According to r2SCAN+rVV10, HfSi2(010)/Ba2SnO4(001) (remark: this method failed a lab check: work of separation) has a work of separation of 1.18 J/m².

According to r2SCAN+rVV10, Ca4P2O(001)/CsH(100) has a work of separation of 0.78 J/m², a shortest distance across of 2.41 Å and an interface dipole of 2.20 eV.

According to r2SCAN+rVV10, TaSb2(001)/TaRuSb(110) (remark: this method failed a lab check: work of separation) has a work of separation of 2.88 J/m².

At the r2SCAN+rVV10 level, I-42d CuInS2(110) on P-4m2 Ga2AsP(112) [zincblende (110)], fit 2 shows a work of separation of 1.54 J/m², a shortest distance across of 2.24 Å and an interface dipole of 0.04 eV.

At the r2SCAN+rVV10 level, LaMg3(100)/monoclinic BiVO4(010) (remark: this method failed a lab check: work of separation) shows a work of separation of 2.92 J/m².

At the r2SCAN+rVV10 level, WS2(0001)/SiO2(101) [P41212] shows a work of separation of 0.30 J/m², a shortest distance across of 2.72 Å and an interface dipole of -1.13 eV.

According to r2SCAN+rVV10, Cmce Bi2TeO6(010) on Pnma MoO3(100) has a work of separation of 0.37 J/m², a shortest distance across of 2.73 Å and an interface dipole of 0.85 eV.

At the r2SCAN+rVV10 level, HgCdTe2(112) [zincblende (110)]/HfS2(0001) shows a work of separation of 0.20 J/m², a shortest distance across of 3.60 Å and an interface dipole of -0.17 eV.

At the r2SCAN+rVV10 level, NiSb2(010)/NbPd3(001) shows a work of separation of 2.60 J/m², a shortest distance across of 2.47 Å and a contact potential of -0.07 eV.

At the r2SCAN+rVV10 level, Fm-3m La(111) on Pm-3m YB6(111) shows a work of separation of 2.17 J/m², a shortest distance across of 2.61 Å and a contact potential of -0.84 eV.

According to r2SCAN+rVV10, Bi(0001) on CoSi2(111) (fluorite structure) has a work of separation of 0.98 J/m², a work of adhesion (at most twice the metal's surface energy) of 0.62 J/m², a contact angle of 0 degrees and a spacing of 2.32 Å.

At the r2SCAN+rVV10 level, LaNi2(100)/ferroelectric orthorhombic HfO2(100) (remark: this method failed a lab check: work of separation) shows a work of separation of 2.00 J/m².

At the r2SCAN+rVV10 level, R32 Ni3S2(21-31) on Cmc21 Si2N2O(110) (remark: this method failed a lab check: work of separation) shows a work of separation of 0.70 J/m².

According to r2SCAN+rVV10, Sr2Nb5O9(001)/IrO2(110) has a work of separation of 2.71 J/m², a shortest distance across of 1.90 Å and a contact potential of -3.49 eV.

According to r2SCAN+rVV10, TiSe2(0001)/YSe(100) has a work of separation of 1.37 J/m², a shortest distance across of 2.71 Å and a contact potential of 2.77 eV.

According to r2SCAN+rVV10, a film of Sb(0001) on ZrO2(100) (polar orthorhombic hafnia type) (remark: this method failed a lab check: a work of adhesion's change between two substrates) has a work of separation of 0.37 J/m², a work of adhesion (at most twice the metal's surface energy) of 0.37 J/m² and a contact angle of 77 degrees.